First-principles data

Mn3Pd5CuPb(001) [#12]
functional: r2SCAN
adsorption energy of whole H2S in r2SCAN: -0.17 eV

NiIrIn3(201) [#11]
functional: r2SCAN
adsorption energy of whole H2S in r2SCAN: -0.81 eV

ScNiB3(010) [#63]
functional: r2SCAN
adsorption energy of whole H2S in r2SCAN: -0.81 eV

Pd3Pb [Pm-3m], (111) surface
functional: r2SCAN
adsorption energy of whole H2S in r2SCAN: -0.72 eV

Pd30Rh6Te23(001) [#1]
functional: r2SCAN
adsorption energy of whole H2S in r2SCAN: -0.54 eV

YNi3P3 [I4/mmm], (001) surface
functional: r2SCAN
adsorption energy of whole H2S in r2SCAN: -0.13 eV

Hf7Pd35Te12(010) [#12]
functional: r2SCAN
adsorption energy of whole H2S in r2SCAN: -0.20 eV

Ni5As4S2(0001) [#164]
functional: r2SCAN
adsorption energy of whole H2S in r2SCAN: -0.09 eV

MnP-type nickel monosilicide(011)
functional: r2SCAN
adsorption energy of whole H2S in r2SCAN: -0.35 eV

MnPd5Cd4(001) [#10]
functional: r2SCAN
adsorption energy of whole H2S in r2SCAN: -0.38 eV

Mg5RhPd5Pb(001) [#123]
functional: r2SCAN
adsorption energy of whole H2S in r2SCAN: -0.16 eV

LiNiGe(0001) [#194]
functional: r2SCAN
adsorption energy of whole H2S in r2SCAN: -0.45 eV